r2SCAN run on CaMgAgZn2 (space group No. 44) finished: resistivity times mean free path along worst axis = 10.6 ×10⁻¹⁶ Ω m²
r2SCAN run on SrAm3V4O16 (space group P-4m2) finished: resistivity times mean free path along worst axis = 188 ×10⁻¹⁶ Ω m², spin polarisation of current = 43 %
r2SCAN run on Sr3Ca12Zn (space group No. 123) finished: resistivity times mean free path along worst axis = 26.5 ×10⁻¹⁶ Ω m²
r2SCAN run on Pd12Au6In (space group No. 148) finished: resistivity times mean free path along worst axis = 21.2 ×10⁻¹⁶ Ω m²
r2SCAN run on Y3Ni3Ir (space group No. 63) finished: resistivity times mean free path along worst axis = 37.5 ×10⁻¹⁶ Ω m²
r2SCAN run on Hf6CuTe2 (space group No. 189) finished: resistivity times mean free path along worst axis = 113 ×10⁻¹⁶ Ω m²
r2SCAN run on Ce2Np2S7 (space group No. 44) finished: resistivity times mean free path along worst axis = 163 ×10⁻¹⁶ Ω m², spin polarisation of current = 100 %
r2SCAN run on NbMn2Pt9 (space group No. 123) finished: resistivity times mean free path along worst axis = 16.6 ×10⁻¹⁶ Ω m², spin polarisation of current = 5 %